First-principles data

Task: estimate the r2SCAN+U result for Co3MnO8 [P63mc, hexagonal].
Answer: vibrational free energy (50 K) 84 meV/atom, vibrational free energy (100 K) 84 meV/atom, vibrational free energy (200 K) 79 meV/atom, vibrational free energy (298 K) 69 meV/atom, vibrational free energy (600 K) 7 meV/atom and vibrational free energy (1000 K) -130 meV/atom